Calculated properties

Nb<sub>5</sub>B<sub>6</sub> in Cmmm by LDA -> average DOS within approximately ±0.4 eV of the Fermi level 0.290 states/eV per atom
SrPd<sub>6</sub>Bi in Cmmm, on the lattice of CaPd6Bi by r²SCAN -> average DOS within approximately ±0.4 eV of the Fermi level 0.382 states/eV per atom
Magnéli phase W<sub>18</sub>O<sub>49</sub> by HSE12 -> average DOS within approximately ±0.4 eV of the Fermi level 0.144 states/eV per atom
Nb5CrC3N3 in P3m1 by EV93 -> average DOS within approximately ±0.4 eV of the Fermi level 0.462 states/eV per atom